Computed values

DFT (PBE) run on AlH3 (Pnnm), (001) surface, 8.6 Å film finished: E_vac − E_CBM = 3.50 eV